[HSE06] Mn6FeInO2 (Fm-3m), -3.6% biaxial strain in the (001) plane: maximum site-projected spin moment = 4.110 μB
[SevenNet-0 (machine-learned potential)] Mg4ScAlO7 (No. 194): elastic stiffness constant C44 = 51.02 GPa, νH = 0.315, vL (polycrystal) = 8.252 km s⁻¹, transverse sound velocity vt of the polycrystalline aggregate = 4.288 km s⁻¹, Debye temperature (elastic) = 630.7 K
[r²SCAN] Mg6SeS2Te3 (No. 157), +1% equibiaxial strain in (0001) (remark: doubtful): mh* (harmonic average over directions) = 0.528 m₀
[SCAN+rVV10] PbGeBr4 (No. 10): electron effective mass m* = 0.39 m₀
[GGA-PBEsol] CdPbSeTe (No. 129): cell volume per atom = 28 Å^3/atom
[HSE06] KO (dipotassium peroxide) (No. 64), uniaxial ε_[100] = +1.5%, ε⊥ = 0: calculated band-gap energy = 3.9 eV
[PET-OMat-S (machine-learned potential)] TaMnNiRh (No. 119), uniaxially strained by +1.5% along [001]: cell volume per atom = 14 Å^3/atom
[HSE06] USn3 (No. 123), +3% equibiaxial strain in (110): net magnetization = 0.0 Bohr magnetons per atom
[r2SCAN+D3(BJ)] COS (R3m), at 1 GPa: lowest Γ-point phonon frequency excluding acoustic modes (imaginary reported as negative) = 127.5 cm^-1
[r2SCAN+rVV10] ZrNbSe4 (No. 10), uniaxially strained by -1.5% along [001]: cell volume per atom = 23 Å^3/atom
[GAM] MoNbAs3 (C2/m) (remark: doubtful: it includes the strain energy of another functional's geometry): formation energy = 0.0 eV atom⁻¹
[HSE06+BSE] In2Si2O7 (indium pyrosilicate) (No. 12), -3% equibiaxial strain in (010): n at 589 nm including e–h interaction = 1.848